low quartz (SiO2), (C_Si + Ge_Si) complex, charge +1, C1 symmetry, local vibrational mode: the 2nd highest of 2
functional: r2SCAN
remark: its lab check passed, but had no case like this
harmonic vibrational frequency shift on substituting ¹³C for the defect's ¹²C: -38.8 cm⁻¹

monoclinic HfO2, (O_i + O_i) complex, charge +1, at a 3-fold site of O, C1 symmetry, local vibrational mode: the highest of 2
functional: r2SCAN
remark: its lab check passed, but had no case like this
¹⁶O → ¹⁸O isotope shift of the harmonic frequency (both defect O atoms substituted): -23.7 cm⁻¹

β-Si3N4, (C_N + C_Si) complex, charge 0, Cs symmetry, local vibrational mode: the 3rd highest of 3, in a phonon gap
functional: r2SCAN
remark: its lab check passed, but had no case like this; may lie within the host's longitudinal optical band
harmonic wavenumber shift Δν for ¹⁵N-for-¹⁴N substitution at one nitrogen atom 1.55 Å from the defect's carbon: -8.3 cm⁻¹

c-Si, (C_i + O_i) complex, charge +1, Cs symmetry, local vibrational mode: the 2nd highest of 4
functional: r2SCAN
harmonic vibrational frequency shift on substituting ¹³C for the defect's ¹²C: -22.1 cm⁻¹
²⁸Si→³⁰Si isotope shift of the harmonic frequency for one Si atom 1.79 Å from the defect's C: -5.0 cm⁻¹